Calculated properties

Crystal  Symmetry  Case  Method  Remark  Result
substitutional phosphorus on an tantalum site in a-Ta36Si14N50  -  avg. over sites  RPBE on r2SCAN geometries  not checked against measurements; a learned potential made the glass; only 1 site gave a value  substitution energy with bulk P and bulk Ta as reference states 1.98 eV
orthorhombic zirconium(IV) oxide  Pca2_1, #29  Hf incorporated on the Zr sublattice (Hf_Zr), atoms exchanged with reservoirs of the pure elements  HSE06 hybrid DFT  a hybrid suits this metal reservoir poorly; not checked against measurements  ΔHf (EF = E_VBM + Eg/2) -0.10 eV; equilibrium charge state for a mid-gap Fermi level 0.00 e; E_form at the VBM (q = +2) -1.57 eV; E_form at the VBM (q = 0) -0.10 eV
monoclinic tungstia  P2_1/c, #14  Li in an interstitial position (Li_i), growth conditions chosen to minimise the dopant's formation energy, Li chemical potential -2.71 eV referenced to the element  r2SCAN with HSE06 band edges + a hydrogenic model with r2SCAN's band mass  a lower state may be missing; not checked against measurements  E_form at the VBM (q = 0) 0.43 eV
Ru(CF3C(O)CC(CF3)O) on the Ru(0001) surface  -  -  rev-vdW-DF2  this method missed its lab check  formation energy referenced to solid Ru and gas-phase H2O, CH4, HF and H2 9.50 eV
clean Mo(110)  -  C atom (in C10H24MoN3; bonded to 3 H and C; one of 6 alike) of reacted Mo(NtBu)2(NMe2)2 (split into C10H24MoN3 (on Mo) and C2H6N (on Mo)), coverage 0.65 × 10¹⁴ cm⁻²  PBEsol ΔSCF on r2SCAN+rVV10 geometries  not checked against measurements; other products may be lower  core-level C 1s binding-energy shift (relative to C bonded to 3 H and C in gaseous Mo(NtBu)2(NMe2)2, after adding the adsorbate-free surface's work function) -0.42 eV
gas-phase dissociative ionization e⁻ + Sn(OMe)2 → Sn(OMe) + OCH3⁺ (rearranged) + 2 e⁻  -  -  PBE0-D3(BJ)//ωB97X-D3(BJ)  not checked against measurements  thermochemical reaction threshold ΔE(0 K) 10.70 eV
GaF3(01-12) with an extra GaF3 formula unit  -  reaction Ga(acac)3* → Ga(acac)3(g) at the added Ga atom (originally bonded to 6 F), surface area of 2.01 nm² per cell  ωB97M-V//r2SCAN+rVV10  not checked against measurements; a state may be metastable; crowded by its periodic images  E_des of the etch product 2.96 eV
OH-terminated amorphous SiO2 (4.1 OH nm⁻²)  -  reaction CHO2* + H2 → HCOOH + H* at a full inhibitor layer of HCOOH (bound by HCOOH + OH* → CHO2* + H2O; 4.1 per nm²), A = 1.45 nm² per cell  optB88-vdW//r2SCAN+rVV10  r2SCAN+rVV10 missed its lab check on layers' densities and losses; one patch of a glass that a learned potential made; the slab has a lower form  activation barrier relative to the adsorbed state 1.26 eV; ETS − E(separated reactants) 1.13 eV; ΔE, separated reactants → adsorbed products 0.41 eV; ΔEr for non-interacting reactants going to non-interacting products 0.99 eV; reaction energy for desorption of the gaseous product 0.57 eV
c-elemental silicon  -  Ta substitutional (Ta_Si), charge-neutral paramagnetic centers with 1 unpaired electron, N_def = 1×10^20 cm^-3  HSE06 (partly with r2SCAN force constants) + T-matrix and Boltzmann transport  the same calculation in r2SCAN missed its lab check; leaves out scattering by the defect's spin or reorientation; rough, as its electronic state depends on the k-points  drop in κ_lat at room temperature 70 %; increase in inverse thermal conductivity at room temperature 13 m K/kW
amorphous In-Ga oxide (In:Ga = 1:2)  -  O atom (bonded to 1 In and 2 Ga at 1.84 to 2.21 Å), defect-free, quenched sample 2  r2SCAN with semicore states  such values missed their lab check; a learned potential made the glass  C_Q (e²qQ/h) of ¹⁷O -2.90 MHz
2H-tungsten(IV) selenide  P6_3/mmc, #194  Cl in an interstitial position (Cl_i)  DD-RSH-CAM  -  Cl–Se nearest-neighbour bond length for charge +1 2.24 Å; Cl–Se nearest-neighbour bond length for charge -1 2.71 Å
pair of neutral Be and Bi atoms in vacuum  -  lowest-energy electronic state found  scalar-relativistic r2SCAN  -  energy spacing of the two most stable electronic configurations identified at an interatomic distance of 1.2 Å 0.61 eV; energy spacing of the two most stable electronic configurations identified at an interatomic distance of 1.3 Å 0.34 eV; energy spacing of the two most stable electronic configurations identified at an interatomic distance of 1.5 Å 0.36 eV; energy spacing of the two most stable electronic configurations identified at an interatomic distance of 1.6 Å 0.73 eV; energy spacing of the two most stable electronic configurations identified at an interatomic distance of 1.8 Å 0.87 eV; energy spacing of the two most stable electronic configurations identified at an interatomic distance of 2 Å 0.32 eV
hexagonal tantalum(III) nitride  P-6m2, #187  freestanding 0.73-nm-diameter nanowire oriented along the [10-10] direction, 20 atoms/cell, cell formula Ta10N10  PBEsol on rescaled r2SCAN geometries  -  smearing-broadened DOS(EF) for an in-gap Fermi level 0.221 states/(eV atom)
the gas-phase reaction TaMe → Ta + Me  -  -  ωB97M(2)//PBE0-D3(BJ)  spin-orbit coupling is treated only roughly  BDE_298 216.4 kJ mol⁻¹
vacant Cl site in freestanding monolayer BiOCl  -  -  rev-vdW-DF2  such values missed their lab check  double acceptor level (-/2-) above Ev 3.47 eV; double acceptor level (-/2-) below Ec -0.71 eV; ε(-1/-2) vs. vacuum -4.19 eV; transition level (+/-) above Ev 2.76 eV; transition level (+/-) below Ec -0.01 eV; ε(+1/-1) vs. vacuum -4.90 eV
cubic Ag3Pt  Pm-3m, #221  r2SCAN lattice parameters and atomic positions  HSE06 + Boltzmann transport with a constant mean free path  the same calculation in r2SCAN missed its lab check  apparent carrier concentration from the magnitude of the mean Hall coefficient at 295 K 13.3 ×10²² cm⁻³; Hall mobility per nanometre of carrier mean free path (T = 295 K) 0.444 cm² V⁻¹ s⁻¹
AlOF (amorphous)  -  reaction Al* + 3 F* + SiCl4(g) → Al vacancy + AlF2Cl(g) + SiFCl3(g) at a top Al atom (originally bonded to 4 F and 2 O), rebuilt surface geometry, in-plane cell area 1.39 nm²  r2SCAN+rVV10  this method missed its lab check on which materials etch; one site of one small amorphous model  energy of the overall reaction per atom removed 5.26 eV
InGaZnO4 in the amorphous state  -  O atom (bonded to 1 In, 1 Ga and 1 Zn; to 1 In, 2 Ga and 1 Zn without the defect; 3.74 Å from the defect) at interstitial H (charge -1; as a hydroxyl; nearest metals Zn at 2.4 Å, Ga at 2.5 Å, Ga at 2.7 Å, Zn at 2.9 Å and Zn at 2.9 Å)  HSE06 on r2SCAN geometries  such values missed their lab check; a learned potential made the glass; it may ionize in a larger cell; metals trap two of the electrons, and in HSE06 such forms are almost never as stable as charge +1; the sign means little, as η is near 1  C_Q (e²qQ/h) of ¹⁷O -3.47 MHz
Sc/Nb co-substituted Pca2₁ ZrO2 (Sc on 3.12% of cation sites, Nb on 3.12% of cation sites)  -  all stresses relaxed to zero, one SQS model Zr30ScNbO64, homogeneous (not domain-wall) switching with polar and spacer layers swapped  DFT (PBEsol)  the same calculation in r2SCAN+rVV10 missed its lab check; another path to the same state is lower; real films switch at far lower fields  forward-switching intrinsic Ec, from the steepest gradient of the energy–polarization path 14.9 MV/cm; intrinsic coercive field from the maximum slope of the switching path, backward 15.6 MV/cm
SiMe2(NMe2)2 adsorbed on hydroxylated rutile SnO2(110), with 4.7 terminal OH and 4.7 bridging OH per nm²  -  not dissociated, surface concentration 0.78E14 cm-2  r2SCAN+rVV10  -  surface preparation energy (distortion to the adsorption geometry) 0.24 eV; adsorbate contribution to the deformation energy 0.23 eV; interaction energy between the deformed adsorbate and the deformed surface -1.26 eV; nonlocal dispersion contribution to the adsorption energy -0.53 eV
gas-phase dissociative electron attachment e⁻ + ZnCl(iPr-amd) → ZnCl⁻ + iPr-amd  -  iPr-amd: N,N'-diisopropylacetamidinato  ωB97M-V//ωB97X-D3(BJ)  not checked against measurements  thermochemical reaction threshold ΔE(0 K) 1.64 eV
clean Si(001)-(2×1) surface  -  reaction Si3H8(g) → SiH(SiH3)2* + H* (dissociative adsorption; SiH(SiH3)2 goes to the Ge atom and H to the Si atom) at neighbouring atoms of two dimers in one row (bare Si and bare Ge), A = 2.36 nm² per surface cell  transition-state theory on HSE06-D3(BJ)//r2SCAN+rVV10  r2SCAN+rVV10 missed its lab check on barriers; a state with two lone dangling bonds may have a lower, spin-polarized form  base-10 logarithm of the rate constant (s⁻¹) at 800 °C, with the adsorbed state as the initial state 9.9; base-10 logarithm of the rate constant (s⁻¹) at 1000 °C, with the adsorbed state as the initial state 10.3
an isolated pair of neutral Li and Kr atoms  -  lowest electronic state found, spin-unrestricted  scalar-relativistic r2SCAN  -  excess of α over β electrons at an interatomic distance of 2.4 Å 1; excess of α over β electrons at an interatomic distance of 2.6 Å 1; excess of α over β electrons at an interatomic distance of 2.8 Å 1; excess of α over β electrons at an interatomic distance of 3 Å 1; excess of α over β electrons at an interatomic distance of 3.25 Å 1
OH-terminated amorphous HfO2 (6.7 OH nm⁻²)  -  reaction OH* + triazole → C2H2N3* + H2O (triazole = 1,2,4-triazole), surface cell area 1.19 nm², p = 10 Pa  transition-state theory on ωB97M-V//r2SCAN+rVV10  not checked against measurements; one patch of a glass that a learned potential made  Ea for desorption of the gaseous product (Arrhenius, 250 °C) 0.67 eV; decadic logarithm of the rate constant for release of the gaseous product from the surface in s⁻¹ at 250 °C 10.7